DFT results

formula	case	theory	remark	N↑ − N↓ summed over all Al atoms [electrons]	N↑ − N↓ summed over all Hf atoms [electrons]	N↑ − N↓ summed over all Mg atoms [electrons]	N↑ − N↓ summed over all O atoms [electrons]
θ-Al2O3	Hf_Al–Mg_Al pair, q = +1, S = 1/2, 6-fold and 6-fold coordinated Al sites with mean O–Al distances of 1.93 and 1.93 Å, approximate C1 symmetry	DD-PBE0 on HSE06 geometries	HSE06, which gave the structure, may spread the hole too far	-0.01	0.00	0.00	1.02